According to PET-OMat-S (machine-learned potential), Rh2CeB2C in I4/mmm, No. 139 has a heat of formation of -0.64 eV per atom.
At the DFT-r2SCAN level, Ga3IrY2 in P6_3/mmc, No. 194 shows a heat of formation of -0.83 eV per atom.
At the DFT-r2SCAN level, CuTeSe in P2_13, No. 198 shows a heat of formation of -0.07 eV per atom.
At the r²SCAN+rVV10 level, GaY3O in Cmcm, No. 63 shows a heat of formation of -1.63 eV per atom.
According to DFT-PBEsol, AgTiCd4Li4 in P4/m, No. 83 has a heat of formation of -0.05 eV per atom.
According to DFT-HSE06, Mg5STe4 in Imm2 has a heat of formation of -1.11 eV per atom.
At the optB86b-vdW level, Zr3HfBe8 in Fmmm, No. 69 (remark: doubtful: it includes the strain energy of another functional's geometry) shows a heat of formation of -0.17 eV per atom.
At the r²SCAN+D3(BJ) level, TiHf3S2Se6 in C2/m, No. 12 shows a heat of formation of -1.56 eV per atom.
At the DFT-r2SCAN level, In3BiS6 in P2_1/m, No. 11 shows a heat of formation of -0.66 eV per atom.
At the MS-B86bl level, MnNiSn in F-43m (remark: doubtful: it includes the strain energy of another functional's geometry) shows a heat of formation of -0.19 eV per atom.
At the DFT (LDA) level, Nb2SbO7F in Cmmm, No. 65 shows a heat of formation of -2.70 eV per atom.
At the DFT-PBEsol level, TaTi8 in I4/mmm, No. 139 shows a heat of formation of 0.07 eV per atom.